{"compound": "Ge1 Hf1 Mn1", "space_group": "P6̄2m, No. 189", "system": "transition: Curie", "method": "r²SCAN", "energy of the disordered local moment (DLM) state above the ordered state [meV per spin]": 200, "local magnetic moment ratio m_disordered/m_ordered [%]": 97, "pressure change on spin disordering [GPa]": -0.5}
{"compound": "Ni2V8O15", "space_group": "C2/c", "system": "transition: Curie", "method": "r²SCAN", "energy of the disordered local moment (DLM) state above the ordered state [meV per spin]": 70, "local magnetic moment ratio m_disordered/m_ordered [%]": 95, "pressure change on spin disordering [GPa]": 0.2}
{"compound": "B1 Mn2 Re1", "space_group": "Cmcm, No. 63", "system": "transition: Néel", "method": "r²SCAN", "energy of the disordered local moment (DLM) state above the ordered state [meV per spin]": 134, "local magnetic moment ratio m_disordered/m_ordered [%]": 88, "pressure change on spin disordering [GPa]": -4.4}
{"compound": "Co3 Mn5", "space_group": "Cmmm, No. 65", "system": "transition: Curie", "method": "r²SCAN", "energy of the disordered local moment (DLM) state above the ordered state [meV per spin]": 263, "local magnetic moment ratio m_disordered/m_ordered [%]": 100, "pressure change on spin disordering [GPa]": 4.2}